With HSE06 hybrid DFT, we obtain for a missing N atom adjacent to Sc substituting for Al in wurtzite aluminium nitride (charge +2, spin 1/2, about Cs symmetry, nucleus: Al with 3 N at 1.82 to 1.84 Å, 3.43 Å from the atom with the most spin) (remark: the isotropic part lacks core polarization) a smallest-magnitude principal component of A(²⁷Al) of -4.45 MHz, an intermediate-magnitude principal component of A(²⁷Al) of -10.0 MHz and a largest-magnitude principal component of A(²⁷Al) of -10.0 MHz.
With HSE06 hybrid DFT, we obtain for Hf substituting for Al adjacent to Ga substituting for Al in θ-aluminum(III) oxide (charge 0, spin 1/2, on the Al site with 4 O at a mean 1.77 Å and the Al site with 6 O at a mean 1.93 Å, about C1 symmetry, nucleus: Al with 6 O at 1.79 to 2.01 Å, 3.06 Å from the atom with the most spin) (remark: this charge is never the stable one; the isotropic part lacks core polarization) a smallest-magnitude principal component of A(²⁷Al) of 61.3 MHz, an intermediate-magnitude principal component of A(²⁷Al) of 61.5 MHz and a largest-magnitude principal component of A(²⁷Al) of 68.4 MHz.